Calculated properties

crystal  symmetry  system  functional  remark  result
non-crystalline Ga-Zn oxide of metal composition Ga:Zn = 5:1  -  Ga atom (with a share of the trapped electrons; neighbours O at 1.90, 1.91 and 1.91 Å; nearest metal Ga at 2.47 Å; 1.51 Å from the defect) at an O vacancy with one H 2.8 Å away (charge -1; as H on metal; the missing O was bonded to 3 Ga; the metals nearest to the vacant site are Ga at 1.5 Å, Ga at 1.6 Å, Ga at 2.3 Å, Ga at 2.9 Å and Ga at 3.1 Å)  LAK on r²SCAN geometries  such values missed their lab check; a learned potential made the glass; metals trap two of the electrons  quadrupole interaction constant C_Q of the ⁷¹Ga nucleus -19.6 MHz; EFG asymmetry parameter η 0.24
zinc-blende aluminium arsenide  F-43m  Sb_{Al} center, neutral charge state  HSE06 (partly with r²SCAN force constants) + T-matrix  not checked against measurements; from a small supercell, whose images affect the defect strongly; the force constants are rough  ν_res, lowest resonant scattering frequency of phonons, sharp or broad, from phase shifts 1.3 THz
As vacancy near the interface of Al2O3 on As-terminated In0.5Ga0.5As(001)  -  In0.5Ga0.5As side of interface 1 (upper As-terminated (001) face, against Al2O3), 9.7 Å deep, coordinated by 2 Ga + 2 In  r2SCAN meta-GGA  one site in one model; shallow levels aren't counted  thermodynamically stable charge state for all Fermi levels in the In0.5Ga0.5As gap 1 e
low-cristobalite SiO2(101) (single-silanol coverage: 4.9 nm⁻²)  -  band of the C-C stretch of CH3 bonded to C (mixed with the skeletal bend at C bonded to three C and Hf; one mode per cell) at the reacting site after the step O-H* + Hf(MeCp)2Me(OMe) → O-Hf(MeCp)2(OMe)* + CH4, lateral cell size 1.6 nm²  DFT (PBEsol)  such values missed their lab check in r2SCAN+rVV10; another conformer than in r2SCAN+rVV10; the product may have lower forms  harmonic wavenumber 630 cm^-1